Relaxed structures from a DFT study of Cl2 adsorbed on fluorinated monoclinic ZrO2(-111), with 18.0 F per nm²

They can include metastable forms and reference structures, such as a clean host or a free molecule. Learned potentials proposed many of the starting structures, and made any amorphous part.

A slab (Cl2F48O48Zr36), relaxed in r2SCAN+rVV10 with the first 48 atoms held:
134
Lattice="11.9703 0 0 -4.9808 11.1149 0 0 0 28" pbc="T T F"
F 9.416 1.998 5.005
F 3.769 5.708 5.004
F -1.879 9.416 5
F 6.556 1.361 5.582
F 0.907 5.067 5.582
F 7.224 8.771 5.582
F 2.499 2.95 5.812
F 8.819 6.657 5.812
F 3.168 10.36 5.813
F -0.054 2.424 5.918
F 6.268 6.127 5.92
F 0.618 9.832 5.919
F 1.662 0.015 6.116
F 7.983 3.722 6.116
F 2.332 7.427 6.116
F 10.669 0.321 6.457
F 5.018 4.027 6.457
F -0.633 7.733 6.457
Zr 9.733 2.516 6.792
Zr 4.082 6.221 6.792
Zr -1.568 9.925 6.79
O 4.276 0.652 6.855
O -1.375 4.358 6.854
O 4.945 8.062 6.856
Zr 6.382 0.217 7.083
Zr 0.731 3.923 7.081
Zr 7.05 7.628 7.082
Zr 3.832 2.529 7.253
Zr -1.818 6.235 7.253
Zr 4.502 9.94 7.253
F 8.421 0.907 7.529
F 2.77 4.612 7.528
F -2.88 8.319 7.529
Zr 0.495 0.382 7.725
Zr 6.815 4.087 7.724
Zr 1.165 7.793 7.724
F 1.828 2.098 7.913
F 8.149 5.802 7.914
F 2.499 9.507 7.915
O 5.924 2.207 7.965
O 0.273 5.912 7.965
O 6.593 9.617 7.966
O -0.662 2.122 8.224
O 5.658 5.827 8.225
O 0.008 9.533 8.225
O 8.57 3.279 8.473
O 2.92 6.984 8.473
O -2.73 10.69 8.473
O 3.852 2.963 9.198
O -1.799 6.672 9.197
O 4.522 10.374 9.205
O 6.661 0.243 9.522
O 1.004 3.945 9.51
O 7.323 7.654 9.514
O 0.222 0.289 9.841
O 6.545 3.991 9.84
O 0.893 7.7 9.839
Zr 5.556 2.02 10.127
Zr -0.093 5.724 10.124
Zr 6.224 9.431 10.135
O 4.252 0.462 10.309
Zr -0.284 2.362 10.338
O -1.401 4.167 10.305
Zr 6.035 6.068 10.335
O 4.921 7.872 10.317
Zr 0.388 9.773 10.338
Zr 8.609 3.543 10.54
Zr 2.955 7.242 10.543
Zr -2.694 10.951 10.544
O 9.721 1.736 10.567
O 4.07 5.439 10.559
O -1.577 9.148 10.565
Zr 2.769 3.882 10.748
Zr -2.879 7.589 10.747
Zr 8.426 0.173 10.763
O 1.78 1.908 11.033
O 8.098 5.615 11.029
O 2.453 9.313 11.036
O 7.324 1.957 11.381
O 1.666 5.661 11.363
O -3.977 9.37 11.368
O 4.477 2.936 11.68
O -1.174 6.636 11.68
O 5.143 10.34 11.707
O -0.245 2.641 12.401
O 6.06 6.317 12.403
O 0.421 10.035 12.403
O 2.664 0.085 12.66
O 8.978 3.791 12.655
O 3.322 7.467 12.656
F 0.176 0.116 12.949
O 2.402 3.698 12.9
O -3.247 7.397 12.896
O 3.066 11.095 12.917
F 6.498 3.808 12.963
F 0.843 7.509 12.968
Zr 1.511 1.824 13.143
Zr 7.829 5.53 13.141
Zr 2.18 9.221 13.142
F 6.239 8.67 13.348
F 5.55 1.286 13.352
F -0.098 4.988 13.359
Zr 4.492 3.368 13.628
Zr -1.158 7.067 13.626
Zr 5.178 10.774 13.659
Zr 7.604 1.988 13.751
Zr 1.949 5.685 13.795
Zr -3.691 9.386 13.793
O 9.703 1.549 13.957
O 4.051 5.247 14.025
O -1.581 8.951 13.996
Zr -1.412 3.39 14.099
Zr 4.909 7.089 14.099
Zr -0.737 10.799 14.104
F 3.296 1.88 14.43
F -2.352 5.573 14.428
F 3.988 9.243 14.39
F 0.331 2.16 14.754
F 6.668 5.889 14.757
F 1.025 9.596 14.759
F 8.406 3.44 14.969
F 2.741 7.166 14.977
F 6.608 10.314 15.024
F -2.865 10.856 14.981
F 5.829 2.962 15.063
F 0.183 6.65 15.067
F 7.4 0.855 15.276
F 1.773 4.524 15.286
F 8.149 8.21 15.282
F 4.583 0.208 15.886
F -1.086 3.888 15.89
F 5.242 7.617 15.883
Cl 9.334 0.063 16.867
Cl 5.86 10.479 17.97

A slab (Cl2F48O48Zr36), relaxed in r2SCAN+rVV10 with the first 48 atoms held:
134
Lattice="11.9703 0 0 -4.9808 11.1149 0 0 0 28" pbc="T T F"
F 9.416 1.998 5.005
F 3.769 5.708 5.004
F -1.879 9.416 5
F 6.556 1.361 5.582
F 0.907 5.067 5.582
F 7.224 8.771 5.582
F 2.499 2.95 5.812
F 8.819 6.657 5.812
F 3.168 10.36 5.813
F -0.054 2.424 5.918
F 6.268 6.127 5.92
F 0.618 9.832 5.919
F 1.662 0.015 6.116
F 7.983 3.722 6.116
F 2.332 7.427 6.116
F 10.669 0.321 6.457
F 5.018 4.027 6.457
F -0.633 7.733 6.457
Zr 9.733 2.516 6.792
Zr 4.082 6.221 6.792
Zr -1.568 9.925 6.79
O 4.276 0.652 6.855
O -1.375 4.358 6.854
O 4.945 8.062 6.856
Zr 6.382 0.217 7.083
Zr 0.731 3.923 7.081
Zr 7.05 7.628 7.082
Zr 3.832 2.529 7.253
Zr -1.818 6.235 7.253
Zr 4.502 9.94 7.253
F 8.421 0.907 7.529
F 2.77 4.612 7.528
F -2.88 8.319 7.529
Zr 0.495 0.382 7.725
Zr 6.815 4.087 7.724
Zr 1.165 7.793 7.724
F 1.828 2.098 7.913
F 8.149 5.802 7.914
F 2.499 9.507 7.915
O 5.924 2.207 7.965
O 0.273 5.912 7.965
O 6.593 9.617 7.966
O -0.662 2.122 8.224
O 5.658 5.827 8.225
O 0.008 9.533 8.225
O 8.57 3.279 8.473
O 2.92 6.984 8.473
O -2.73 10.69 8.473
O 3.851 2.963 9.199
O -1.799 6.672 9.198
O 4.521 10.375 9.202
O 6.658 0.242 9.518
O 1.005 3.945 9.512
O 7.324 7.652 9.512
O 0.223 0.289 9.84
O 6.544 3.992 9.84
O 0.893 7.699 9.839
Zr 5.558 2.02 10.127
Zr -0.094 5.724 10.125
Zr 6.227 9.43 10.127
O 4.253 0.462 10.312
Zr -0.285 2.362 10.338
O -1.4 4.166 10.305
Zr 6.035 6.067 10.335
O 4.921 7.871 10.315
Zr 0.386 9.772 10.338
Zr 8.608 3.541 10.544
Zr 2.955 7.243 10.543
Zr -2.694 10.951 10.544
O 9.722 1.735 10.566
O 4.069 5.44 10.56
O -1.579 9.147 10.565
Zr 2.769 3.883 10.749
Zr -2.88 7.589 10.748
Zr 8.421 0.176 10.757
O 1.779 1.909 11.036
O 8.096 5.615 11.031
O 2.45 9.314 11.036
O 7.323 1.957 11.374
O 1.667 5.661 11.366
O -3.98 9.369 11.366
O 4.479 2.938 11.682
O -1.175 6.636 11.681
O 5.144 10.34 11.692
O -0.25 2.633 12.405
O 6.06 6.314 12.405
O 0.417 10.028 12.406
O 2.665 0.084 12.659
O 8.994 3.801 12.655
O 3.33 7.477 12.657
F 0.178 0.111 12.949
O 2.402 3.696 12.903
O -3.25 7.399 12.898
O 3.066 11.093 12.91
F 6.506 3.801 12.973
F 0.845 7.506 12.969
Zr 1.511 1.821 13.146
Zr 7.831 5.527 13.142
Zr 2.178 9.221 13.145
F 6.231 8.675 13.349
F 5.549 1.28 13.351
F -0.101 4.984 13.361
Zr 4.496 3.366 13.627
Zr -1.159 7.067 13.627
Zr 5.172 10.767 13.635
Zr 7.597 1.968 13.79
Zr 1.944 5.68 13.799
Zr -3.699 9.387 13.796
O 9.703 1.536 13.975
O 4.05 5.245 14.027
O -1.591 8.949 14.008
Zr -1.415 3.382 14.101
Zr 4.907 7.086 14.099
Zr -0.74 10.795 14.104
F 3.3 1.879 14.429
F -2.357 5.583 14.434
F 3.982 9.259 14.407
F 0.337 2.175 14.758
F 6.667 5.891 14.759
F 1.018 9.588 14.761
F 8.412 3.442 14.974
F 2.738 7.168 14.973
F 6.575 10.333 15.031
F -2.882 10.865 14.976
F 5.836 2.946 15.066
F 0.185 6.648 15.066
F 7.404 0.826 15.285
F 1.776 4.525 15.294
F 8.122 8.219 15.286
F 4.574 0.203 15.886
F -1.072 3.928 15.885
F 5.225 7.609 15.89
Cl 10.081 1.429 17.297
Cl 4.507 10.638 17.299
